Compound, Space group, Method, net magnetic moment μ [Bohr magnetons per atom]
Ba₂CuZnCr₂F₁₄, C2/c, r²SCAN+U, 0.25
Cs₅CrCl₈ (cesium chromium chloride), Cmmm, r²SCAN+U+rVV10, 0.21
Cs₂CoI₄ (cesium cobalt iodide), Pnma, r²SCAN+U+rVV10, 0.00
Ni₄Pd₂O₉ (nickel palladium oxide), P3̄c1, r²SCAN+U, 0.40
La2EuSi2, P4/mbm, r²SCAN, 0.00
Fe-Pt-Ag compound FePt₂Ag, R3̄m, r²SCAN, 0.94
LaFe₂GeP, I4mm, r²SCAN, 0.00
Co-Ni-Ir compound Co₂Ni₉Ir, P4/mmm, r²SCAN, 0.96
EuBi₃O₄Br₄, P4mm, r²SCAN+rVV10, 0.50
NbVCSe₂, P3m1, r²SCAN+rVV10, 0.00
Ta-Fe-Ru compound Ta₆Fe₅Ru, Cmmm, r²SCAN, 0.48
Li₃Cu₃MnO₈ (lithium copper manganese oxide), R3̄m, r²SCAN+U, 0.00